Computed values

| Compound | Symmetry | System | Method | Result |
|---|---|---|---|---|
| cubic Y3NiAl4 | Im-3m, #229 | - | BEEF-vdW | density of states within about 0.4 eV of the Fermi level 0.792 states/eV per atom; shear modulus (Hill average) 24.38 GPa; Young's modulus (Hill average) 65.30 GPa; highest zone-centre vibration of the computed cell 305.1 cm⁻¹; Poisson's ratio (Hill average) 0.339 |
| cubic NaAg3ZrSe4 | P-43m, #215 | ε_biax = +1% in the (111) plane | DFT-LDA | calculated band gap 1.00 eV |
| SnVTe4 | P-6m2 | - | HSE06 hybrid DFT | calculated band gap 0.00 eV |
| IrPt2 | P-3m1 | - | DFT-LDA | formation energy 0.06 eV/atom |
| YLuAl2 | P4/mmm | - | PET-OMat-S (machine-learned potential) | highest zone-centre vibration of the computed cell 285.4 cm⁻¹; energy of mixing from YAl and LuAl in the Pm-3m structure 2.935 meV/atom |
| tetragonal Sr2Si3Al5 | P-4m2, #115 | - | r2SCAN meta-GGA | formation energy -0.20 eV/atom |
| trigonal YAgS2 | P3m1, #156 | - | PET-MAD-S 1.6+D3(BJ) (machine-learned potential) | formation energy -1.64 eV/atom |
| NaLaRuH6 | F-43m | +6.75% shear strain between [001] and [110] | DFT (PBEsol) | lowest optical phonon at the zone centre (negative if imaginary) 148.3 cm⁻¹; mean electronic relative permittivity 5.572; long-wavelength refractive index (mean over directions) 2.361 |
| tetragonal Ni6SiAs | P4/mmm, #123 | at the lattice parameters of Ni6SiSb | r2SCAN meta-GGA | mean distance to the nearest neighbour 2.498 Å; mean distance from the As site to its 12 nearest neighbours 2.563 Å |
| tetragonal TaV | P4/mmm, #123 | (3,3) superlattice | DFT (PBEsol) | calculated band gap 0.00 eV |
| tetragonal Pt5InAl4 | P4/mmm, #123 | - | optB86b-vdW | calculated band gap 0.00 eV |
| orthorhombic RbH2SI | Pmma, #51 | - | HSE06 hybrid DFT | calculated smallest direct gap 4.809 eV |